Q: What does DFT (LDA) give for triclinic ZnCd3P8 [P1, #1] (remark: doubtful: it includes the strain energy of another functional's geometry)?
A: The energy of mixing from CdP2 and ZnP2 in the Pna21 structure is 9.887 meV/atom.